Calculated properties

With r2SCAN on HSE06 geometries, we obtain for platinum substituting for silicon in 4H-CSi (4H polytype, charge -1, spin 3/2, on the hexagonal site of Si, about C3v symmetry, nucleus: C with 3 Si at 1.84 Å and 1 Pt at 2.09 Å, 2.09 Å from the atom with the most spin) (remark: in a test radical the isotropic part was over 25% off the all-electron value) an A$_{iso}$(¹³C) of 17.9 MHz and a ¹³C anisotropic hyperfine parameter b (A∥ = a + 2b) of 6.41 MHz. Calculations on Mg on C's site next to O on C's site in C in Fd-3m (charge +2, spin 1, about C3v symmetry, nucleus: C with 4 C at 1.53 to 1.54 Å, 3.71 Å from the atom with the most spin, mean of 6 alike) with DD-PBE0 on HSE06 geometries yield an A$_{iso}$(¹³C) of 2.35 MHz, a ¹³C anisotropic hyperfine parameter b (A∥ = a + 2b) of 0.84 MHz and an integrated spin magnetization in the atom's Voronoi volume of 0.010 electrons.